Calculated properties

According to HSE06, V<sub>P</sub><sup>×</sup> (6-fold site) in Ni<sub>4</sub>La<sub>2</sub>P<sub>3</sub> (space group I-4m2, No. 119) (36-atom cell) has a D(E) averaged from about 0.4 eV below to about 0.4 eV above E<sub>F</sub> of 0.278 states/eV per atom.

At the optB88-vdW level, hexagonal ZrO shows a D(E) averaged from about 0.4 eV below to about 0.4 eV above E<sub>F</sub> of 0.102 states/eV per atom.

According to optB88-vdW, Zr<sub>8</sub>Si (space group I4/mmm, No. 139) has a D(E) averaged from about 0.4 eV below to about 0.4 eV above E<sub>F</sub> of 1.151 states/eV per atom.

At the r2SCAN level, Ni<sub>Ir</sub> in IrMnHf<sub>2</sub> (space group P4/mmm, No. 123) (1 in 8) shows a D(E) averaged from about 0.4 eV below to about 0.4 eV above E<sub>F</sub> of 0.381 states/eV per atom.

According to HSE06, Cd<sub>In</sub> in InBaO<sub>3</sub> (space group Pm-3m, No. 221) (1 in 7) has a D(E) averaged from about 0.4 eV below to about 0.4 eV above E<sub>F</sub> of 0.518 states/eV per atom.

At the PBEsol level, Co<sub>6</sub>Ir (space group P-6m2, No. 187) shows a D(E) averaged from about 0.4 eV below to about 0.4 eV above E<sub>F</sub> of 1.095 states/eV per atom, a spin polarization ratio near the Fermi energy of -26.68 % and a highest spin moment of any atom of 1.675 Bohr magnetons.

At the r2SCAN level, In<sub>i</sub><sup>×</sup> in GaIn<sub>2</sub>Ag<sub>9</sub> (space group P4/mmm, No. 123) (24-atom cell) (remark: doubtful) shows a D(E) averaged from about 0.4 eV below to about 0.4 eV above E<sub>F</sub> of 0.259 states/eV per atom.

According to LDA, a neutral Ti-on-Hf antisite in Hf6TiN7 (space group R-3) (28-atom cell) has a D(E) averaged from about 0.4 eV below to about 0.4 eV above E<sub>F</sub> of 0.351 states/eV per atom.

At the r2SCAN-L level, a neutral Cu interstitial in CuCo2Te4 (space group I41/amd) (28-atom cell) shows a D(E) averaged from about 0.4 eV below to about 0.4 eV above E<sub>F</sub> of 0.384 states/eV per atom.

According to HSE12, VTi<sub>3</sub>Ge<sub>4</sub>Si<sub>4</sub> (space group C2, No. 5) has a D(E) averaged from about 0.4 eV below to about 0.4 eV above E<sub>F</sub> of 0.218 states/eV per atom.

According to r2SCAN, V<sub>Ce</sub><sup>×</sup> in Ni<sub>2</sub>CeSi<sub>2</sub> (space group I4/mmm, No. 139) (25-atom cell) has a D(E) averaged from about 0.4 eV below to about 0.4 eV above E<sub>F</sub> of 1.440 states/eV per atom.

At the MVS level, a neutral Cu-on-In antisite in CuInTe2 (space group R3m) (28-atom cell) shows a D(E) averaged from about 0.4 eV below to about 0.4 eV above E<sub>F</sub> of 0.270 states/eV per atom.